Simulation summary

Compound; Symmetry; Case; observed; Theory; Result
tetragonal Fe2B; I4/mcm; (211) surface; Fe2B (I4/mcm): work function = 3.3 eV; r²SCAN; work function φ 4.71 eV
anorpiment (As2S3); -; -; As2S3 (phase not stated): smallest direct gap = 2.9 eV (single crystal, optical absorption and reflectivity); HSE06; calculated smallest valence-to-conduction band separation at the same k-point 2.89 eV